formula, symmetry, system, method, volume [Å3/atom]
Zr4SnB2N2, "P63mc, hexagonal", -, DFT-PBEsol, 13.4
Mn4ScN5, "P3m1, trigonal", -, DFT-r2SCAN, 11.1
BeZnSi2P4, "Pc, monoclinic", -, DFT-HSE06, 17.8
Pb3Er8Bi5Te24, "Cm, monoclinic", -, r2SCAN+rVV10, 34.2
GdSc22CrTe12Se24, Pm, -, r2SCAN+rVV10, 26.6
MoFeAs2, "P21/m, monoclinic", NM calculation, DFT-r2SCAN, 14.9
Zn4O3S, "I-42m, tetragonal", -, DFT-r2SCAN, 13.5
AuTaO2F2, "Cmmm, orthorhombic", -, DFT-r2SCAN, 15.8